Simulation summary

## Zn(C2H5)2 adsorbed on Mo(110)
detailed balance with unit sticking on r2SCAN+rVV10//rev-vdW-DF2 results
remark: the same calculation in rev-vdW-DF2 missed its lab check on binding energies; some starts fell apart, so it may be short-lived
log10 of the rate constant for desorption in s⁻¹ at 200 °C: -4.5
log10 of the rate constant for desorption in s⁻¹ at 300 °C: -0.8
log10 of the rate constant for desorption in s⁻¹ at 400 °C: 1.7

## MoSi$_2$(10-11) surface reaction SiH$_3$N(CH$_3$)$_2$* → SiH$_2$N(CH$_3$)$_2$* + H* (hexagonal crystal structure, Si-terminated slab)
r2SCAN+rVV10//rev-vdW-DF2 results
remark: the same calculation in rev-vdW-DF2 missed its lab check
activation barrier relative to the adsorbed reactant: 0.44 eV
apparent activation energy relative to the gas-phase reactant: -0.30 eV

## reaction Ti(N(CH3)2)(Cp)* → Ti(Cp)* + N(CH3)2* on Si-terminated C54-TiSi2(111)
RPBE//rev-vdW-DF2 results
activation barrier relative to the adsorbed reactant: 0.24 eV

## amorphous InGaZnO_x (In/Ga/Zn molar ratio 1/1/4), O atom (bonded to 1 Ga and 2 Zn; to 1 Ga and 3 Zn without the defect; 3.21 Å from the defect) at an O vacancy holding one H (charge -1; as H on metal; the missing O was bonded to 4 Zn; nearest metals Zn at 1.9 Å, Zn at 2.1 Å, Zn at 2.1 Å, Zn at 2.8 Å and Zn at 3.0 Å)
DFT (r2SCAN) results
remark: not checked against measurements; a learned potential made the glass; it may ionize in a larger cell; metals trap two of the electrons, and in HSE06 such forms are almost never as stable as charge +1; without the cell's charged background, about 0.2 eV higher per unit of positive charge; with the core hole its sign may differ
initial-state ΔBE(O 1s) vs. the O mean in the defect-free film: -0.65 eV
initial-state O 1s core-level binding energy shift relative to the same atom in the defect-free structure: -0.42 eV

## an O vacancy holding one H in amorphous In-Zn oxide (In:Zn = 2:1), 11 sampled sites that can trap electrons, Fermi level at the conduction band minimum
HSE06 (relaxed in HSE06) results
remark: a learned potential made the glass; not checked against measurements
share of sites most stable in charge state +1: 100 %

## the gas-phase reaction BH2I → BI + H2
rev-vdW-DF2//PBE0-D3(BJ) results
remark: the same calculation in ωB97M-V missed its lab check on main-group barriers
activation enthalpy at 298 K (one step): 337.0 kJ mol⁻¹

## rutile SnO2 [P42/mnm], Ti on Sn's site, charge +1, spin 1/2, about C2v symmetry, nucleus: Sn with 6 O at 2.05 to 2.09 Å, 4.83 Å from the atom with the most spin, mean of 4 alike
r2SCAN on HSE06 geometries results
remark: the isotropic part lacks core polarization
¹¹⁹Sn isotropic hyperfine parameter: 22.7 MHz
¹¹⁹Sn dipolar hyperfine coupling T (A∥ = a$_{iso}$ + 2T): -0.43 MHz

## clean (001) surface of monoclinic HfO$_2$, ordered monolayer of the alcohol C18H38O (R-OH → RO* + H*, R = octadecyl, H* on a surface anion), molecules packed at 3.79 per nm², 1 to a cell
r2SCAN+rVV10 on rev-vdW-DF2 geometries results
remark: not checked against measurements
reaction energy per molecule relative to the uncoated surface and gas-phase molecules (negative = favorable): -3.84 eV

## gaseous FeCl2(CO), name: carbonyldichloroiron
ωB97M-V without VV10//ωB97X-D3(BJ) results
dipole moment: 3.09 D

## GaF$_3$(01-12) surface at its five-coordinated site, reaction Ga* + F* + Zn(C2H5)2(g) → Ga(C2H5)* + ZnF(C2H5)(g) at a top Ga atom (originally bonded to 5 F), 2.01 nm² surface cell
rev-vdW-DF2//r2SCAN+rVV10 results
remark: not checked against measurements; a state may be metastable
ΔE$_{rxn}$ for the ligand-uptake step: 0.01 eV

## gas-phase reaction W(CO)5(NMe3) → W(CO)4(NMe3) + CO
CCSD(T)//PBE0-D3(BJ) results
reaction enthalpy for bond cleavage at 298 K: 160.8 kJ mol⁻¹

## amorphous InGaZnO$_4$, O atom (bonded to 1 In and 3 Ga; 3.44 Å from the defect) at interstitial H (charge -1; as a hydroxyl; nearest metals Ga at 2.3 Å, Ga at 2.4 Å, Ga at 2.7 Å, Zn at 2.7 Å and Zn at 2.7 Å)
DFT (r2SCAN) results
remark: such values missed their lab check; a learned potential made the glass; the structure isn't a minimum in HSE06; it may ionize in a larger cell; metals trap two of the electrons, and in HSE06 such forms are almost never as stable as charge +1; includes a lasting rearrangement of the glass
¹⁷O quadrupole coupling C_Q (eQV_zz/h): -3.83 MHz
asymmetry parameter of the nuclear quadrupole interaction: 0.52

## hexagonal intermetallic Lu$_5$Sn$_3$ [P6$_3$/mcm, no. 193], at the r2SCAN equilibrium geometry
r2SCAN + Boltzmann transport with a constant mean free path results
remark: this method missed its lab check; may not be converged
apparent carrier density 1/(e·abs(⟨R$_H$⟩)) at 295 K: 0.772 ×10²² cm⁻³
Hall mobility μ$_H$ at 295 K per nanometer of mean free path: 2.10 cm² V⁻¹ s⁻¹

## AlN (aluminum nitride), H interstitial defect, charge -1, C3v symmetry, atom: the defect's H, with 3 Al as neighbours
DFT (r2SCAN) results
largest principal self-force constant with all other atoms frozen: 10.6 eV/Å²
middle eigenvalue of the on-site force-constant matrix with all other atoms held fixed: 10.6 eV/Å²
on-site IFC (softest axis, other atoms fixed): 6.83 eV/Å²
harmonic zero-point energy difference (H minus D): 85 meV

## amorphous oxide of Ga and Zn in the atomic ratio 1:5, Zn atom (with a share of the trapped electrons; neighbours O at 1.88 and 2.07 Å; nearest metal Zn at 2.54 Å; 4.51 Å from the defect) at interstitial H (charge -1; as a hydroxyl; nearest metals Zn at 2.4 Å, Zn at 2.4 Å, Zn at 2.6 Å, Zn at 2.6 Å and Zn at 3.3 Å)
r2SCAN ΔSCF results
remark: not checked against measurements; a learned potential made the glass; it may ionize in a larger cell; metals trap two of the electrons, and in HSE06 such forms are almost never as stable as charge +1; includes a lasting rearrangement of the glass; without the cell's charged background, about 0.2 eV higher per unit of positive charge
Zn 2p core-level binding energy shift relative to the Zn average in the defect-free film: 0.23 eV

## CH2C(CH2)NH2 adsorbed on Si-terminated NiSi2(111)
rev-vdW-DF2 results
remark: this method missed its lab check
energy of formation from CH$_4$(g), NH$_3$(g) and H$_2$(g): 2.12 eV

## amorphous SiO$_2$ surface bearing 4.1 OH groups per nm², reaction O-[C5H15N2Si]* + MoCl5 → O-MoCl4* + [C5H15N2Si]Cl at a full inhibitor layer of tris(dimethylamino)(methyl)silane (bound by SiMe(NMe2)3 + H* → SiC5H15N2* + C2H7N; 1.4 per nm²), less one molecule per cell,, at a gas pressure of 10 Pa, in a 1.45 nm² simulation cell
transition-state theory on optB88-vdW//r2SCAN+rVV10 results
remark: not checked against measurements; one patch of a glass that a learned potential made; the slab has a lower form; with estimated vibrations
log10(r$_{net}$ / s⁻¹) per site at 250 °C, competing reactions neglected: -17.4
log10(r$_{net}$ / s⁻¹) per site at 400 °C, competing reactions neglected: -13.7
log10(r$_{net}$ / s⁻¹) per site at 550 °C, competing reactions neglected: -11.4

## h-BN [P6$_3$/mmc, no. 194], substitutional C on the B site, at the measured lattice, charge +1, atom: N with 1 C at 1.37 Å and 2 B at 1.49 Å, 1.4 Å from the defect
DFT (r2SCAN) results
ground-state Bader charge of N: -1.81 e
shift in the QTAIM atomic charge of N from its value in the defect-free crystal: 0.41 e

## single Cl atom inserted into amorphous TaN, not ZPE-corrected, mean across cells
DFT (r2SCAN) results
remark: not checked against measurements; a most stable site has a host atom moved to another place, and a lower one may have been missed; the glass itself settled at a site, which makes this unsure; a learned potential made the glass
E$_{sol}$ (most stable site, per atom, vs. Cl$_2$ gas): -0.73 eV

## clean (110) surface of tungsten, reaction [S]* + HfCl4 → Cl* + [S]HfCl3* at a full inhibitor layer of 1,2-ethanedithiol (bound by ethanedithiol → C2H4* + 2 S* + H2; 2.0 per nm²), at a gas pressure of 10 Pa, in a 1.48 nm² simulation cell
transition-state theory on rev-vdW-DF2//r2SCAN+rVV10 results
remark: not checked against measurements; the product can fall back, so it assumes a further step that takes 1 s; with estimated vibrations
log10(r$_{net}$ / s⁻¹) per site at 150 °C, competing reactions neglected: -4.4
log10(r$_{net}$ / s⁻¹) per site at 250 °C, competing reactions neglected: -6.3
log10(r$_{net}$ / s⁻¹) per site at 350 °C, competing reactions neglected: -7.5

## zinc blende AlN with Lu on 33.3% of the cation sites, stress-free, one quasi-random Al32Lu16N48 cell
DFT (LDA) results
remark: the same calculation in HSE06 missed its lab check
calculated E$_{gap}$ (counting any defect levels): 2.69 eV

## RuAl [Pm-3m], free-standing 0.58 nm diameter [100] nanowire, 6 atoms per repeat, as Al3Ru3
DFT (r2SCAN) results
remark: magnetic here, unlike the bulk, perhaps spuriously
largest atomic moment, m$_{max}$: 0.59 Bohr magnetons
minimum local magnetic moment (negative if antiparallel to the largest): -0.03 Bohr magnetons
summed site magnetic moments Σm_i per 6-atom cell: 1.59 Bohr magnetons

## Si, substitutional Zn impurity, charge 0, spin 1, about C3v symmetry, nucleus: Si with 4 Si at 2.35 to 2.37 Å, 3.84 Å from the atom with the most spin, mean of 6 alike
PBEsol on HSE06 geometries results
remark: the ground state is unsure; sensitive to the k-mesh; the isotropic part lacks core polarization
²⁹Si Fermi contact term: -2.15 MHz
axial spin-dipolar term b of the ²⁹Si A-tensor (A∥ = a$_{iso}$ + 2b): -1.79 MHz

## two-atom system of uncharged Zn and Pb in free space, most stable electronic state found, E = 0 for the dissociated atoms
scalar-relativistic LDA results
remark: not checked against measurements
interatomic potential at 0.35 Å: 8549.1 eV
interatomic potential at 0.4 Å: 5876.7 eV
interatomic potential at 0.45 Å: 4158.7 eV
interatomic potential at 0.5 Å: 2980.0 eV
interatomic potential at 0.6 Å: 1569.5 eV
interatomic potential at 0.7 Å: 881.7 eV